Mn5 Mo3 (space group #123) by LDA (VWN) → net spin moment 0.6 μ_B/atom
Ge1 I6 Mn2 (space group #12) by MVS → net spin moment 1.1 μ_B/atom
Cu6 In1 V1 (space group #123), constrained to the VPd<sub>6</sub>In lattice by r2SCAN meta-GGA → net spin moment 0.3 μ_B/atom
Al1 Eu2 Zn7 (space group #115), +2% uniaxial deformation along [110] by PBEsol+SOC → net spin moment 1.4 μ_B/atom
CoRh6Ni (space group I4/mmm) by HSE06 hybrid DFT (remark: doubtful) → net spin moment 0.4 μ_B/atom
PuPt2 (space group Fd-3m) by DFT (PBEsol) → net spin moment 1.7 μ_B/atom
Co1 Ni1 Ru6 (space group #200) by r2SCAN meta-GGA (remark: doubtful) → net spin moment 0.2 μ_B/atom
Au1 Ce1 Ge1 (space group #186) by mBEEF → net spin moment 0.3 μ_B/atom
Co6 Ni1 Ru1 (space group #25) by LDA (VWN) → net spin moment 1.2 μ_B/atom
Co6 Ge1 Ni1 (space group #187), biaxially strained by -1.5% in the (0001) plane by HSE06 hybrid DFT (remark: doubtful: the run may have ended in a false, metastable or unconverged electronic or spin state) → net spin moment 1.4 μ_B/atom
CuB2SiO6 (space group R-3) by r2SCAN meta-GGA → net spin moment 0.1 μ_B/atom
In1 Mn1 Rh2 (space group #123), magnetic configuration: parallel by r2SCAN meta-GGA → net spin moment 1.2 μ_B/atom
Ba2 Mn1 Mo1 O6 (space group #225), under 10 GPa by r2SCAN meta-GGA (remark: doubtful) → net spin moment 0.2 μ_B/atom
Au1 F6 Mn1 (space group #148) by r2SCAN meta-GGA → net spin moment 0.5 μ_B/atom
Se1 V1 (space group #63), +3% uniaxial deformation along [010] by LDA+U → net spin moment 0.0 μ_B/atom
RuAgF6 (space group R-3), -1.2% uniaxial strain along [0001] by DFT (PBEsol) → net spin moment 0.4 μ_B/atom
Hf1 S10 Sn3 V1 (space group #156) by DFT-LDA → net spin moment 0.1 μ_B/atom
Al1 O4 Os1 (space group #14) by r2SCAN meta-GGA → net spin moment 0.2 μ_B/atom
Cl6 Na2 Os1 (space group #148) by revTPSS → net spin moment 0.2 μ_B/atom
V2TiMoS8 (space group Pmm2) by DFT-LDA → net spin moment 0.1 μ_B/atom
Co1 Fe2 Ge8 Ni1 (space group #71) by r2SCAN meta-GGA → net spin moment 0.1 μ_B/atom
Co1 Ge1 Mn1 (space group #194), -2.25% uniaxial deformation along [11-20] by HISS → net spin moment 1.5 μ_B/atom; vs expt.: unstrained Co1 Ge1 Mn1 (Ni2In type, P63/mmc): saturation moment per atom 0.92 μB
Ag2 Co1 Y3 (space group #123) by r²SCAN+SOC → net spin moment 0.1 μ_B/atom
Pu1 Si2 (space group #191) by WC+SOC (remark: not the ground state) → net spin moment 1.6 μ_B/atom